Compound & Space group & Theory & Net magnetic moment [μB per atom] \\
\hline
tetragonal Ta5Si3 & - & r2SCAN & 0.00 \\
Tc2ZrSb & Fm-3m, cubic & r2SCAN & 0.00 \\
Y8N7 & Fm-3m, cubic & r2SCAN+rVV10 & 0.00 \\
La2CuNbO6 & P21/c & r2SCAN & 0.00 \\
PtP2S6 & C2, monoclinic & vdW-DF3-opt2 & 0.00 \\
Sn2GaIrAc & I4mm, tetragonal & r2SCAN & 0.00 \\
Ga3NiCo & P3m1, trigonal & r2SCAN & 0.00 \\
Rh2Ba & I41/amd, tetragonal & PBEsol & 0.00 \\